- a-InGaZnO4 at a low density of 5.24 g/cm³, Ga atom (bonded to 4 O at 1.80 to 1.95 Å), defect-free, melt-quenched sample 5: r2SCAN with semicore states (remark: such values missed their lab check; a learned potential made the glass) ⁷¹Ga C_Q 26.3 MHz